{"compound": "the gas-phase reaction TaCl4 → TaCl3 + Cl", "method": "r2SCAN-D4//PBE0-D3(BJ)", "remark": "a ground state's spin is unsure", "bond dissociation enthalpy at 298 K [kJ/mol]": 433.8}
{"compound": "H2O on an amorphous Si2N2O substrate functionalized with NH2 (1.7/nm²), OH (3.4/nm²) and NH (3.4/nm²)", "system": "0.85 intact molecules per nm²", "method": "HSE06-D3//r2SCAN+rVV10", "remark": "not checked against measurements; one small patch, and a learned potential made the glass; the surface is metastable, as it has a lower form", "adsorption energy (negative if bound) [eV]": -0.86}
{"compound": "cyclo[C(CCH2)CHCH(O)CHCHCH]_ad + O_ad → cyclo[C(CCH)CHCH(O)CHCHCH]_ad + OH_ad on the (111) surface of Mo", "method": "rev-vdW-DF2", "remark": "this method missed its lab check", "activation barrier from the separately adsorbed reactants [eV]": 0.98}
{"compound": "process e⁻ + W(CO)5(N2) → W(CO)5⁻ + N2 (DEA, gas phase)", "method": "ωB97M-V//ωB97X-D3(BJ)", "remark": "not checked against measurements", "thermochemical threshold energy at 0 K [eV]": -1.11}
{"compound": "gas-phase dissociative ionization e⁻ + Pd(hfac) → Pd + hfac⁺ (rearranged) + 2 e⁻", "system": "hfac: hexafluoroacetylacetonato", "method": "r2SCAN-D4//ωB97X-D3(BJ)", "remark": "not checked against measurements", "thermochemical threshold energy at 0 K [eV]": 13.47}
{"compound": "non-crystalline In–Ga–Zn oxide with [In]:[Ga]:[Zn] = 2:1:2", "system": "In atom (bonded to 6 O; 3.47 Å from the defect) at an O vacancy (charge +2; the missing O was bonded to 1 In and 2 Ga; nearest metals Ga at 2.6 Å, In at 2.7 Å, Ga at 2.8 Å, Zn at 3.3 Å and Ga at 3.3 Å)", "method": "LAK on r2SCAN geometries", "remark": "such values missed their lab check, which had only other elements; a learned potential made the glass", "quadrupole coupling C_Q of ¹¹⁵In [MHz]": -145}
{"compound": "Ni2Si", "space_group": "Pnma, No. 62", "system": "off-center substitutional F at the Ni site, Wyckoff 4c site of Ni, shortest interatomic distance 2.29 Å (to Si)", "method": "PBEsol + defect scattering theory", "remark": "not checked against measurements", "residual resistivity in the dilute limit (averaged over directions) [μΩ cm per at.%]": 24.3}
{"compound": "hydroxylated α-cristobalite SiO2(101) with 4.9 single silanols per nm²", "system": "reaction O-Zr(NMe2)3* → O-ZrH(NMe2)2* + MeN=CH2 (β-hydride elimination; following O-H* + Zr(NMe2)4 → O-Zr(NMe2)3* + HNMe2; the grafted Zr is bonded to one O and one OH of the surface), surface supercell of 1.63 nm²", "method": "HSE06-D3(BJ)//r2SCAN+rVV10", "remark": "not checked against measurements", "activation barrier [eV]": 1.79, "reverse barrier (from the adsorbed products) [eV]": 0.34, "overall barrier (largest rise from any state to a later one, desorption included) [eV]": 2.41}
{"compound": "isolated slab with 6 metal-atom layers built from bulk P21/c HfO2 in the (-111) orientation", "system": "bare, doped with 1 Si for Hf per 44 Å² cell, dopants in the outermost cation layer", "method": "one-shot HSE06 on r2SCAN+rVV10 orbitals and geometries", "remark": "not checked against measurements; the k-mesh can miss a band edge", "ionisation energy (face near the dopants) [eV]": 8.36, "ionisation energy (far face) [eV]": 7.60, "electron affinity (face near the dopants) [eV]": 2.93, "electron affinity (far face) [eV]": 2.17, "theoretical band gap (counting any surface states) [eV]": 5.43}
{"compound": "CuBe", "space_group": "Pm-3m, No. 221", "system": "shear displacement by [001] across the (110) plane", "method": "PBEsol on r2SCAN geometries", "remark": "not checked against measurements; the true top may lie between two points", "unstable stacking fault energy (also relaxed sideways) [mJ/m²]": 727}
{"compound": "gas-phase reaction Pd(PF3)2 → Pd(PF3) + PF3", "method": "a collision-limit estimate on r2SCAN-D4//PBE0-D3(BJ)", "remark": "not checked against measurements", "log10 of an upper bound on the high-pressure rate constant in s⁻¹ (200 °C)": 1.9, "log10 of an upper bound on the high-pressure rate constant in s⁻¹ (300 °C)": 4.6, "log10 of an upper bound on the high-pressure rate constant in s⁻¹ (400 °C)": 6.6}
{"compound": "Cl-substituted bixbyite In2O3(111) (initially bare, 3.4 O nm⁻² replaced, 2 Cl for each)", "system": "cell area 1.78 nm²", "method": "r2SCAN+rVV10", "remark": "a rebuilt layer, which a real surface needn't reach; from a provisional projection", "mean Cl-In ICOHP (added Cl bonded to 3 In) [eV]": -2.56, "mean Cl-In bond order ICOBI (added Cl bonded to 3 In)": 0.35}
{"compound": "amorphous In-Zn oxide (In:Zn = 1:1)", "system": "In atom (bonded to 6 O; 2.58 Å from the defect) at an O vacancy holding two H (charge +2; as one H on metal and a hydroxyl; the missing O was bonded to 2 In and 1 Zn; nearest metals Zn at 1.9 Å, In at 2.0 Å, In at 2.3 Å, In at 3.2 Å and In at 3.4 Å)", "method": "LAK on r2SCAN geometries", "remark": "such values missed their lab check, which had only other elements; a learned potential made the glass", "quadrupole coupling C_Q of ¹¹⁵In [MHz]": -128}
{"compound": "atomic H adsorbed on Rh(111) precovered with 11.9 H per nm²", "system": "1.01 nm² cell", "method": "rev-vdW-DF2", "net Bader charge on the adsorbate [e]": -0.15, "work function change on adsorption [eV]": -0.01, "highest harmonic wavenumber of the adsorbate [cm-1]": 1141}
{"compound": "pristine MgO(100)", "system": "etch step *OH + *OH → *O + H2O(g) (H2O forming from OH and a neighbouring OH; once the site has reacted with 2 HF), in-plane cell area of 1.41 nm²", "method": "rev-vdW-DF2//r2SCAN+rVV10", "remark": "not checked against measurements; a higher saddle may lie on the way; the initial surface may have a lower form; the saddle covers only a later part of the step", "activation barrier [eV]": 0.42}
{"compound": "the gas-phase dissociative electron attachment e⁻ + FeH(CO) → FeH⁻ + CO", "method": "PBE0-D3(BJ)//ωB97X-D3(BJ)", "remark": "not checked against measurements", "thermochemical threshold energy at 0 K [eV]": 0.77}
{"compound": "HfF4(100) with one added HfF4 unit", "system": "reaction Hf(NH3)* + NH3(g) → Hf(NH3)2* at the added Hf atom (originally bonded to 6 F), cell area 1.52 nm²", "method": "RPBE//r2SCAN+rVV10", "remark": "not checked against measurements", "reaction energy of the ligand's uptake [eV]": -0.90}
{"compound": "Pt", "space_group": "Fm-3m, No. 225", "system": "freestanding [110]-oriented nanowire, 1.26 nm in diameter,, temperature 300 K, axial current flow, 23 atoms in the 1D unit cell", "method": "PBEsol + non-self-consistent spin-orbit coupling", "remark": "not checked against measurements", "ballistic conductance (Fermi level shifted by -0.2 eV) [G₀]": 19.2, "ballistic conductance (Fermi level shifted by -0.1 eV) [G₀]": 19.7, "ballistic conductance (Fermi level shifted by +0.1 eV) [G₀]": 18.5, "ballistic conductance (Fermi level shifted by +0.2 eV) [G₀]": 17.3}
{"compound": "amorphous gallium-zinc oxide (1:1 Ga:Zn)", "system": "Ga atom (bonded to 4 O; 3.96 Å from the defect) at interstitial H (charge +1; as a hydroxyl; nearest metals Ga at 2.4 Å, Ga at 2.4 Å, Ga at 2.9 Å, Ga at 3.1 Å and Ga at 3.7 Å)", "method": "r²SCAN", "remark": "such values missed their lab check; a learned potential made the glass", "quadrupole coupling C_Q of ⁷¹Ga [MHz]": 13.5, "field-gradient asymmetry η": 0.04}
{"compound": "H-terminated Ge(100)-(2×1) (one H per dimer atom)", "system": "band of the rock of CH3 bonded to C (mixed with the rock of CH3 bonded to N; the highest in wavenumber of 4 such; 3 modes per cell) at the reacting site after the step Ge-H* + Hf(NEtMe)4 → Ge-Hf(NEtMe)3* + HNEtMe, simulation cell of 1.3 nm²", "method": "r2SCAN+rVV10", "remark": "the product may have lower forms", "harmonic wavenumber of the band's lowest mode [cm-1]": 1073, "harmonic wavenumber of the band's highest mode [cm-1]": 1089}
{"compound": "amorphous In-Ga-Zn oxide (In:Ga:Zn = 3:1:1)", "system": "Ga atom (bonded to 4 O; 3.41 Å from the defect) at an O vacancy holding two H (charge +2; as one H on metal and a hydroxyl; the missing O was bonded to 1 In and 3 Zn; nearest metals In at 2.0 Å, Zn at 2.1 Å, Zn at 2.3 Å, Zn at 2.8 Å and Zn at 3.1 Å)", "method": "LAK on r2SCAN geometries", "remark": "such values missed their lab check; a learned potential made the glass", "quadrupole coupling C_Q of ⁷¹Ga [MHz]": -21.0}
{"compound": "gas-phase dissociation SiMe2(OSiMe3)2⁺ → CH3Si(O)(CH3)OSi(CH3)3 + SiMe3⁺", "system": "parent molecule: octamethyltrisiloxane", "method": "ωB97M-V//ωB97X-D3(BJ)", "remark": "not checked against measurements", "dissociation energy at 0 K [eV]": 3.09}
{"compound": "free-standing wurtzite (P6_3mc) GaN(10-10) slab with 6 cation layers", "system": "2×1 supercell, 3 HF adsorbed on each surface per 33 Å² cell", "method": "r2SCAN+rVV10", "remark": "not checked against measurements; some molecules are loosely bound and turn easily; sensitive to the arrangement of H", "magnitude of the difference between its faces' vacuum levels [eV]": 0.00, "change in ionisation energy from the bare film (from the bulk band edge, mean of both faces) [eV]": 2.11}
{"compound": "BN", "space_group": "F-43m", "system": "Zn on B's site, in its lowest form at each charge", "method": "HSE06", "remark": "not checked against measurements", "lowest principal value of the elastic dipole (positive if it expands the crystal) (charge 0) [eV]": 18.5, "middle principal value of the elastic dipole (positive if it expands the crystal) (charge 0) [eV]": 26.9, "highest principal value of the elastic dipole (positive if it expands the crystal) (charge 0) [eV]": 26.9}
{"compound": "TS3 for NH3-assisted Si–N hydrolysis of Si(NH2)3-N(SiH3)2 (Si3N4 cluster model) in water", "system": "3 further explicit waters, etchant at 1 mol/L, associative path; at this point: 2 H transfers", "method": "ωB97M-V/SMD//B3LYP-D4", "Si-N Wiberg bond order (bond to the leaving group)": 0.56, "intrinsic atomic orbital charge on the central Si [e]": 1.69, "intrinsic atomic orbital charge on the leaving N [e]": -1.32}
{"compound": "I atom transfer from adsorbed SiFI2 to the Si-terminated (112) surface of tetragonal MoSi2, leaving SiFI*", "method": "rev-vdW-DF2", "remark": "this method missed its lab check", "activation barrier from the adsorbed reactant [eV]": 0.04}
{"compound": "reduced-density amorphous InGaZnO4 (ρ = 5.24 g cm⁻³)", "system": "O atom (neighbours Zn at 1.93 Å (which has 3 O), In at 2.11 Å (5 O), In at 2.14 Å (5 O); 3.42 Å from the defect) at an O vacancy (charge +2; the missing O was bonded to 2 Ga and 1 Zn; nearest metals Ga at 2.2 Å, Zn at 2.3 Å, Ga at 2.6 Å, Zn at 3.0 Å and Ga at 3.3 Å)", "method": "r²SCAN", "remark": "such values missed their lab check; a learned potential made the glass; the structure isn't a minimum in HSE06; includes a lasting rearrangement of the glass", "quadrupole coupling C_Q of ¹⁷O [MHz]": 5.09, "field-gradient asymmetry η": 0.28}
{"compound": "isolated neutral Cl–Nb atom pair", "system": "spin-polarized (unrestricted), lowest state found", "method": "scalar-relativistic MP2", "remark": "unlike r2SCAN's", "net number of unpaired spins (0.9 Å apart)": 0.00, "net number of unpaired spins (1.1 Å apart)": 0.00, "net number of unpaired spins (1.4 Å apart)": 2, "net number of unpaired spins (1.5 Å apart)": 2}
{"compound": "rutile SnO2", "space_group": "P42/mnm, No. 136", "system": "W at the Sn position, charge +2, atom: O with 1 W at 1.93 Å and 2 Sn at 2.17 to 2.18 Å, 1.9 Å from the defect", "method": "r²SCAN", "Bader charge of O (ground state) [e]": -1.19, "change in the Bader charge of O (from the perfect crystal) [e]": 0.10}
{"compound": "dissociation of adsorbed CH2CHCH2 into CH2CCH2* and H* on Al-terminated θ-CuAl2(001)", "method": "r2SCAN+rVV10//rev-vdW-DF2", "remark": "the same calculation in rev-vdW-DF2 missed its lab check", "activation barrier from the adsorbed reactant [eV]": 1.36}
{"compound": "clean (0001) surface of ruthenium", "system": "S atom (in CH3S; bonded to C, and to 3 Ru of the surface) of reacted MeSH (split into CH3S (on Ru) and H (on Ru)), at a coverage of 0.99/nm²", "method": "RPBE ΔSCF on r2SCAN+rVV10 geometries", "remark": "its lab check passed, but had no case like this; other products may be lower", "core-level S 2p3/2 binding energy (from the Fermi level, calibrated to one measured line) [eV]": 162.92}
{"compound": "the reaction Ir(Me-amd)(CO)2(g) → Ir(s) + 11/4 C(s) + CO2(g) + N2(g) + 9/4 CH4(g)", "system": "Me-amd: N,N'-dimethylacetamidinate", "method": "optB88-vdW//rev-vdW-DF2", "remark": "this method missed its lab check, putting depositions too far uphill", "electronic reaction energy [eV]": -2.67, "reaction free energy with each gas at 1 bar (200 °C) [eV]": -4.62, "reaction free energy with each gas at 1 bar (300 °C) [eV]": -4.98, "reaction free energy with each gas at 1 bar (400 °C) [eV]": -5.33}